MgLa₂SiO₆ in R3̄, Cu atom occupying a Mg lattice site, 1 in 7 by MS1 (remark: doubtful: it includes the strain energy of another functional's geometry) → substitution energy 5.5 eV
HfMnPd6 in P4/mmm, neutral Pd-on-Mn antisite, 32-atom cell by TM → average DOS within approximately ±0.4 eV of the Fermi level 0.795 states/eV per atom, spin polarization ratio near the Fermi energy 1.82 %, net spin magnetic moment per cell 12.86 Bohr magnetons, largest atomic spin magnetic moment 4.009 Bohr magnetons
baddeleyite-type titanium dioxide by HSEsol → calculated widest band gap in the vicinity of the Fermi level 3.719 eV, calculated HOMO-LUMO gap 3.719 eV [observed: TiO2 (phase not stated): band gap 3.2 eV (bulk)]
Ti₂NbPt₃(001) in Imma, 11.8 Å film by DFT (PBEsol) → magnetic moment per atom 0.0 Bohr magnetons per atom
Nb₆VPt(100) in I4/mmm, 11.4 Å film by optB88-vdW → calculated E_gap 0.0 eV
Ca4Nb4Sn3Ge in Amm2 by DFT (PBEsol) → ΔH_f -0.4 eV atom⁻¹
Rb₂NbCl₆ in Fm3̄m, neutral interstitial He atom, 36-atom cell by DFT (LDA) → average DOS within approximately ±0.4 eV of the Fermi level 0.762 states/eV per atom
ordered Mg₀.₅Cd₀.₂₅Zn₀.₂₅Se(010) in Cm, 10.4 Å film by DFT (PBEsol) → surface energy σ 0.4 J m⁻²